CrMo$_{2}$N$_{3}$ [R-3c, rhombohedral]; DFT-PBEsol; mass per unit volume 8.575 g/cm^3; ⟨d$_{NN}$⟩ 2.093 Å; unit-cell edge length a 4.832 Å; lattice parameter c 16.43 Å
WZrO$_{5}$ [Pmm2, orthorhombic]; DFT-PBE; mass per unit volume 6.007 g/cm^3; ⟨d$_{NN}$⟩ 1.888 Å; unit-cell edge length a 3.846 Å; cell length b 8.203 Å; lattice parameter c 6.223 Å; average nearest-neighbor distance at the 5-coordinate Zr site 2.071 Å
Pb$_{3}$ZnO$_{4}$ [P4mm, tetragonal]; PBE+D3(BJ); mass per unit volume 8.486 g/cm^3; ⟨d$_{NN}$⟩ 2.226 Å; unit-cell edge length a 4.018 Å; lattice parameter c 9.102 Å; average nearest-neighbor distance at the 4-coordinate Pb site 2.344 Å
MgZn4S5 [R3m]; DFT-PBEsol; mass per unit volume 3.730 g/cm^3; ⟨d$_{NN}$⟩ 2.330 Å; unit-cell edge length a 3.824 Å; lattice parameter c 47.05 Å; average nearest-neighbor distance at the 4-coordinate Mg site 2.403 Å